Calculated properties

Task: estimate the DD-r2SCAN result for the H<sub>i</sub>-Si<sub>N</sub> associate in β-silicon nitride (space group P6<sub>3</sub>/m, hexagonal) (on the N site with 3 Si neighbours at a mean 1.74 Å, net spin 1 μB at charge -1 and 0 μB at charge -2, in a metastable form at charge -1) (remark: one charge is never the lowest (negative U); the pair isn't bound at some charges).
Answer: configuration-coordinate difference ΔQ between the q = -1 and q = -2 equilibrium geometries 2.80 amu^½ Å and largest atomic displacement between the -1 and -2 charge states 0.39 Å

Q: What does ωB97M-V//r2SCAN+rVV10 give for HCOOH on clean InP(110) (coverage 0.68 per nm², intact) (remark: the same calculation in r2SCAN+rVV10 missed its lab check)?
A: The adsorption energy, defined as E(adsorbate/surface) − E(surface) − E(free adsorbate) is -0.94 eV.

Task: estimate the r²SCAN result for an O atom (bonded to 4 In; 3.88 Å from the defect) at interstitial H (charge -1; as a hydroxyl; nearest metals In at 2.6 Å, In at 2.7 Å, In at 2.7 Å, In at 2.9 Å and In at 3.5 Å) in amorphous In<sub>2</sub>O<sub>3</sub> (remark: such values missed their lab check; a learned potential made the glass; it may ionize in a larger cell; metals trap two of the electrons, and in HSE06 such forms are almost never as stable as charge +1; includes a lasting rearrangement of the glass).
Answer: C_Q (e²qQ/h) of ¹⁷O -1.62 MHz and quadrupolar asymmetry parameter η<sub>Q</sub> 0.70

Q: What does LAK on r2SCAN geometries give for an O atom (bonded to 2 Ga and 2 Zn; 3.53 Å from the defect) at interstitial H (charge -1; as a hydroxyl; nearest metals Zn at 2.5 Å, Ga at 2.5 Å, Ga at 2.6 Å, Ga at 2.6 Å and Ga at 2.8 Å) in amorphous Ga-Zn oxide (Ga:Zn = 5:1) (remark: such values missed their lab check; a learned potential made the glass; metals trap two of the electrons)?
A: The C_Q (e²qQ/h) of ¹⁷O is 1.80 MHz.

Q: What does r²SCAN give for interstitial H in amorphous In-Mg-Zn-O with an In:Mg:Zn atomic ratio of 3:1:2 (charge -1, with H bonded to Zn at 1.64 Å, Mg at 1.92 Å, and 2.55 Å from the nearest O) (remark: a learned potential made the glass; this method's wavenumbers just missed their lab check)?
A: The highest harmonic vibrational frequency of H is 1623 cm⁻¹ and the net Bader charge of H is -0.56 e.

Task: estimate the r2SCAN on HSE06 geometries result for vanadium on the Ti site in rutile titania (charge 0, spin 1/2, about C2v symmetry, nucleus: Ti with 6 O at 1.94 to 1.98 Å, 3.58 Å from the atom with the most spin, mean of 4 alike) (remark: hardly checked against measurements for such a metal; its structure isn't quite that of the measured centre; in a test radical the isotropic part was over 25% off the all-electron value).
Answer: isotropic part of the ⁴⁷Ti hyperfine tensor -2.81 MHz and A<sub>dip</sub>(⁴⁷Ti) (A∥ = A<sub>iso</sub> + 2A_dip) -0.34 MHz

Q: What does DD-PBE0 on HSE06 geometries give for N on B's site next to N on B's site in h-BN (space group P63/mmc) (at the measured lattice, charge -1, spin 1/2, about C1 symmetry, nucleus: B with 3 N at 1.45 to 1.48 Å, 2.49 Å from the atom with the most spin) (remark: a lower, rearranged state exists)?
A: The isotropic ¹¹B hyperfine coupling constant is 10.4 MHz, the b(¹¹B) (A∥ = a + 2b) is 2.26 MHz, the ¹¹B quadrupolar coupling constant C<sub>Q</sub> is 3.41 MHz and the Voronoi atomic spin population ρ is 0.035 electrons.

Task: estimate the PBE0-D3(BJ) on r2SCAN+rVV10 geometries result for the reaction Ta-N + CH3OH → Ta-OCH3 + H-N of one molecule with one Ta-N bond in a-Ta<sub>3</sub>N<sub>5</sub> (at one 2.11 Å bond picked for a low transition state, with the attacked Ta bonded to 6 N, and the leaving N to 4 Ta at angles of 95°, 119° and 148° to the bond) (remark: a learned potential made the glass; the attacked bond doesn't fully break).
Answer: computed supercell bandgap at the Γ point in the transition state 2.76 eV and computed Γ-point band gap of the product supercell 2.73 eV

Q: What does PBE0-D3(BJ)/SMD//B3LYP-D4 give for the aqueous cleavage of the Si-N bond of Si(OPO(OH)2)(OH)2-NHSiH3 (a cluster model of nitride in phosphoric acid) by H3PO4 with H3O⁺ (3 further explicit waters, etchant at 1 mol/L, its parts already together, an alternative to the lowest path found, associative path) (remark: this method missed its lab check; ωB97M-V's Si-N barriers are far below those from measured etch rates)?
A: The Gibbs free energy barrier at 25 °C (largest rise from the reactants or any preceding minimum) is 31.0 kJ/mol.

Q: What does r²SCAN give for a Zn atom (bonded to 3 O; to 4 O without the defect; 2.48 Å from the defect) at an O vacancy holding two H (charge +2; as one H on metal and a hydroxyl; the missing O was bonded to 3 In and 1 Zn; nearest metals In at 2.1 Å, In at 2.2 Å, Zn at 2.7 Å, In at 2.7 Å and Zn at 2.9 Å) in amorphous InGaZnO_x (In/Ga/Zn molar ratio 3/1/1) (remark: not checked against measurements; a learned potential made the glass; without the cell's charged background, about 0.2 eV higher per unit of positive charge; with the core hole its sign may differ)?
A: The ΔE<sub>B</sub>(Zn 1s, initial state) with respect to the pristine-film Zn average is 0.94 eV and the initial-state Zn 1s core-level binding energy shift relative to the same atom in the defect-free structure is 0.96 eV.

Task: estimate the ωB97X-D3(BJ) result for the transition state for the gas-phase protolysis reaction PtCl2(CO)2 + H2O2 → Pt(OOH)Cl(CO)2 + HCl (reaction path with 2S+1 = 1).
Answer: length of the Pt-Cl bond being cleaved 3.02 Å, Mayer bond order of the scissile platinum–chlorine bond 0.26, length of the H-O bond being cleaved 1.01 Å, Mayer bond order of the scissile hydrogen–oxygen bond 0.84, r_Pt–O (forming bond) 2.11 Å and Pt–O Mayer bond order (forming bond) 0.44

Task: estimate the ωB97M-V/SMD//B3LYP-D4 result for the aqueous oxidation of the Si-Si bond of Si(OH)-Si at a corner of a ten-atom cage cut from silicon and capped with H, as on a (111) face (a cluster model of silicon) by H2SO5 (3 further explicit waters, etchant at 1 mol/L, its parts already together, multistep oxidation) (remark: this method missed its lab check).
Answer: free energy of the pre-reaction complex with respect to the isolated reactants at 25 °C 15.0 kJ/mol, Gibbs free energy of the intermediate (adduct) relative to the separated reactants at 25 °C 81.7 kJ/mol, Gibbs free energy of TS2 (Si–O bond formation, Si–Si and O–O bond cleavage, 2 H transfers) relative to the separated reactants at 25 °C 95.7 kJ/mol and free energy of the product complex with respect to the isolated reactants at 25 °C -490.8 kJ/mol

Q: What does harmonic transition-state theory on optB88-vdW//rev-vdW-DF2 give for the elementary step Ir(CH<sub>2</sub>CHCH<sub>2</sub>)<sub>3</sub>* → Ir(CH<sub>2</sub>CHCH<sub>2</sub>)<sub>2</sub>(CH<sub>2</sub>CCH<sub>2</sub>)* + H* on CH<sub>2</sub>CHCH<sub>2</sub>-covered Ir(211) with 2.2 preadsorbed CH<sub>2</sub>CHCH<sub>2</sub> per nm² (1.82 nm² cell) (remark: the same calculation in rev-vdW-DF2 missed its lab check on clean surfaces' barriers; may be too fast, as any rise to the separated fragments isn't counted)?
A: The log10 of the forward rate coefficient in s⁻¹ at 200 °C is 6.1, the log10 of the forward rate coefficient in s⁻¹ at 300 °C is 7.3, the log10 of the forward rate coefficient in s⁻¹ at 400 °C is 8.1 and the log10 of the unblocked reaction probability per gas-surface encounter at 300 °C (no blocking by the layer) is 0.0.

Task: estimate the DD-RSH-CAM result for C<sub>Se</sub> in S3 Se1 Zn4 (space group P-43m, cubic) (an ordered alloy).
Answer: d<sub>min</sub>(C–S), q = +4 1.66 Å, distance of the C atom from the lattice site, charge +4 2.41 Å, d<sub>min</sub>(C–S), q = +3 1.76 Å, distance of the C atom from the lattice site, charge +3 2.32 Å, d<sub>min</sub>(C–S), q = +2 1.69 Å and distance of the C atom from the lattice site, charge +2 1.26 Å

Q: What does RPBE give for the •Si≡O3 defect near the SiO<sub>2</sub>/Si(110) interface (4.3 Å into the amorphous SiO2 from interface 2, total charge 0, reaction: Si• + HCl → Si-Cl + H) (remark: one path at one site in one model; the path dips below its end; not checked against measurements)?
A: The ΔE<sub>FS</sub> vs. DB⁰ + HCl(g) is 0.79 eV.

Task: estimate the RPBE on rescaled r2SCAN geometries result for an additional S atom in a-Ti<sub>42</sub>Si<sub>8</sub>N<sub>50</sub> (in one cell, at the highest saddle of the easiest endless path, with nearby atoms Ti 2.15, Ti 2.33, Ti 2.52 Å away, without zero-point energy) (remark: not checked against measurements; for H in metallic glasses such barriers are mostly above the measured ones; a learned potential made the glass).
Answer: permeation activation energy E<sub>P</sub> per atom relative to S<sub>2</sub> gas in its triplet state 0.73 eV

Q: What does HSE give for the N<sub>C</sub>-C<sub>Si</sub> associate in 4H-silicon carbide (4H polytype, charge 0, spin 1/2, on the hexagonal site of C and the quasi-cubic site of Si, about Cs symmetry, nucleus: Si with 4 C at 1.88 to 1.91 Å, 2.66 Å from the atom with the most spin)?
A: The Voronoi atomic spin population ρ is 0.038 electrons, the s-orbital spin population in the atom's PAW sphere is 0.006 electrons, the p contribution to the site's PAW-sphere spin magnetisation is 0.009 electrons and the d-orbital spin population in the atom's PAW sphere is 0.007 electrons.

Q: What does HSE06 on r2SCAN+rVV10 geometries give for layered hexagonal (held flat) GaN with Zn on 8.33% of the cation sites and Ge on 8.33% of the cation sites (stress-free, one quasi-random Ga40Zn4Ge4N48 cell) (remark: this method missed its lab check)?
A: The computed E<sub>gap</sub> (counting any defect levels) is 2.4 eV.

Q: What does r²SCAN give for Cl<sub>i</sub> in niobium trialuminide (NbAl<sub>3</sub>) (space group I4/mmm, tetragonal) (another low site, Cl next to 3 Al and 2 Nb, 1.35 Å from the nearest ideal Al site) (remark: not checked against measurements)?
A: The ΔE without ZPE vs. the lowest-energy r2SCAN site (Cl next to 5 Al and 1 Nb) is 0.06 eV.

Q: What does r2SCAN ΔSCF on r2SCAN+rVV10 geometries give for a surface Si atom (bonded to 2 Si and Ge, and to F of the adsorbate; 0.5 Å below the adsorbate-free surface's top heavy atom) beside reacted SF6 (split into F3S (on Ge), F (on Ge) and 2 × F (on Si)) on bare Si<sub>0.5</sub>Ge<sub>0.5</sub>(100) slab with surface dimers buckled in a p(2 × 2) pattern (coverage 0.82 per nm²) (remark: its lab check passed, but had no case like this; one random arrangement of the alloy; other products may be lower)?
A: The Si 2p3/2 BE (vs. E<sub>vac</sub> of the adsorbate-free surface, one-point calibration to experiment) is 105.26 eV, the XPS chemical shift of Si 2p3/2 from the substrate component is 1.05 eV, the initial-state contribution to the Si 2p3/2 core-level shift relative to the substrate peak is 0.61 eV and the Si 2p3/2 XPS shift due to final-state effects, measured from the substrate's own peak is 0.44 eV.

Q: What does r2SCAN on HSE06 geometries give for As on N's site next to Mn on Ga's site in wurtzite GaN (space group P63mc) (charge +1, spin 3/2, about Cs symmetry)?
A: The total net spin on arsenic atoms is -0.13 electrons, the total net spin on gallium atoms is 0.10 electrons, the total net spin on manganese atoms is 2.97 electrons and the total net spin on nitrogen atoms is 0.06 electrons.

Task: estimate the r2SCAN+rVV10 result for the band of the bend of CH bonded to two C and Ru (mixed with the C-C stretch of CH bonded to two C and Ru; the 2nd highest in wavenumber of 5 such; 2 modes per cell) at the reacting site after the step O-H* + RuCp2 → O-Ru(C5H5)* + CpH on OH-terminated α-Al<sub>2</sub>O<sub>3</sub>(0001) with 15.3 bridging OH nm⁻² (1.4 nm² cell) (remark: such values missed their lab check in r2SCAN+rVV10; the product may have lower forms).
Answer: intensity-weighted mean harmonic frequency 1054 cm⁻¹

Q: What does LAK on r2SCAN geometries give for a Zn atom (neighbours O at 1.92, 1.96 and 2.02 Å; nearest metal Zn at 2.76 Å; 4.76 Å from the defect) with the most spin in its sphere at an O vacancy holding one H (charge 0; as H on metal; the missing O was bonded to 4 Zn; nearest metals Zn at 1.8 Å, Zn at 1.9 Å, Zn at 2.1 Å, Zn at 2.4 Å and Zn at 3.6 Å) in gallium zinc oxide (amorphous, 1 Ga per 5 Zn) (remark: not checked against measurements; a learned potential made the glass; the isotropic part lacks core polarization; this form is never the stable one in HSE06)?
A: The contact hyperfine coupling to the Zn-67 nucleus is 417 MHz, the ⁶⁷Zn HFC tensor principal value of least magnitude is 404 MHz, the ⁶⁷Zn hyperfine principal value (intermediate in magnitude) is 405 MHz and the principal ⁶⁷Zn hyperfine coupling constant of largest magnitude is 441 MHz.

Task: estimate the PW6B95-D3(BJ)//ωB97X-D3(BJ) result for the gas-phase silylation InF3 + Si2Cl6 → In(SiCl3)F2 + SiCl3F (remark: not checked against measurements).
Answer: reaction enthalpy ΔH<sub>r</sub> (298 K) -145.6 kJ/mol

Task: estimate the r2SCAN+rVV10 result for the reaction AlMe3 → AlMe2* + Me* (dissociative adsorption) on bare Cu(110) (1.08 nm² cell) (remark: not checked against measurements).
Answer: binding energy before reaction (negative if bound) -1.88 eV and energy change on going from the separated reactants to the product -1.80 eV

Task: estimate the r²SCAN result for an O vacancy near the interface of HfO<sub>2</sub>/SiO<sub>2</sub> on Si(001) (2.3 Å into the amorphous SiO2 from interface 3, the second interface of SiO2 with HfO2, at a site bonded to 2 Si) (remark: one site in one model; one charge is only metastable; includes a wider rearrangement of the stack; not converged with the cell's size; the same calculation in HSE06 missed its lab check).
Answer: thermodynamic charge-state transition energy (+2/0) from the top of the silicon valence band -0.37 eV

Task: estimate the r2SCAN-D4/SMD//B3LYP-D4 result for the aqueous oxidation of the Si-Ge bond of Si(OH)3-GeH3 (a cluster model of SiGe) by H2O2 with HCl (3 further explicit waters, etchant at 1 mol/L, its parts already together, multistep oxidation) (remark: this method missed its lab check; the change with temperature is unreliable; ωB97M-V's barriers for Ge and SiGe are far above those from measured etch rates).
Answer: common logarithm of the transition-state theory (TST) rate per bond per second with 1 molar pre-associated etchant at 80 °C 3.8

Task: estimate the LAK on r2SCAN geometries result for an O atom (bonded to 3 In; 2.93 Å from the defect) at interstitial H (charge -1; as a hydroxyl; nearest metals In at 2.3 Å, Zn at 2.4 Å, In at 2.5 Å, In at 2.7 Å and In at 2.9 Å) in amorphous InGaZnO_x (In/Ga/Zn molar ratio 10/1/1) (remark: such values missed their lab check; a learned potential made the glass; it may ionize in a larger cell; metals trap two of the electrons, and in HSE06 such forms are almost never as stable as charge +1; includes a lasting rearrangement of the glass).
Answer: C_Q (e²qQ/h) of ¹⁷O 4.89 MHz

Q: What does r2SCAN ΔSCF on r2SCAN+rVV10 geometries give for a Cl atom (in Cl3Ti; bonded to Ti; one of 2 alike) of the adsorbed product of the step O-H* + TiCl4 → O-TiCl3* + HCl on hydroxylated rutile SnO<sub>2</sub>(110) with 4.7 terminal and 4.7 bridging OH per nm² (coverage 0.78 per nm²) (remark: its lab check passed, but had no case like this; the product may have lower forms)?
A: The Cl 2p3/2 BE (vs. E<sub>vac</sub> of the adsorbate-free surface, one-point calibration to experiment) is 203.23 eV.

Q: What does HSE06 ΔSCF on r2SCAN+rVV10 geometries give for an Al atom (in AlCl2; bonded to 2 Cl, and to 2 O of the surface) of reacted AlCl3 (split into AlCl2 (on O) and CH3Cl (with CH3 from the slab, with no bond to the surface)) on low-cristobalite SiO<sub>2</sub>(101) covered with OCH<sub>3</sub> at an areal density of 4.9 nm⁻² (coverage 0.61 per nm²) (remark: its lab check passed, but had no case like this; its calibration, in a metal, may not carry over; other products may be lower)?
A: The Al 2p3/2 BE (vs. E<sub>vac</sub> of the adsorbate-free surface, one-point calibration to experiment) is 79.76 eV.

Task: estimate the r2SCAN ΔSCF on r2SCAN+rVV10 geometries result for a Cl atom (bonded to 3 Mo of the surface) of the adsorbed product of the step MoO2Cl2 → MoO2Cl* + Cl* on (110) surface of molybdenum with a 2×1 superstructure of oxygen in threefold hollows at half-monolayer coverage (coverage 0.89 per nm²) (remark: not checked against measurements; the product may have lower forms).
Answer: Cl 2p3/2 binding energy shift relative to Cl bonded to Mo in gas-phase MoO<sub>2</sub>Cl<sub>2</sub> (work function of the adsorbate-free surface added) -2.61 eV, Cl 2p3/2 BE shift, initial-state part (adsorbate-free surface WF added, reference: Cl bonded to Mo in gas-phase MoO<sub>2</sub>Cl<sub>2</sub>) 0.19 eV and electronic relaxation part of the work-function-corrected chlorine 2p3/2 XPS shift vs. Cl attached to Mo in MoO<sub>2</sub>Cl<sub>2</sub> vapour (Φ of the adsorbate-free surface added) -2.80 eV

Q: What does r2SCAN+rVV10 give for a shorted capacitor of polar (Pca21) Hf0.5Zr0.5O2 (001) between RuAl(110) electrodes (8 cation planes thick, ordered alloy, CsCl-type RuAl strained to fit the film, abrupt single-domain model, polarization counted from cubic fluorite, with 1 O added for each outermost cation at its top interface, at the bottom electrode) (remark: this method missed its lab check; an electrode reconstructed; includes any change in the interface's bonding)?
A: The change in electron Schottky barrier height on polarization reversal (P away from minus toward the electrode) is -0.13 eV and the effective screening length is -0.011 Å.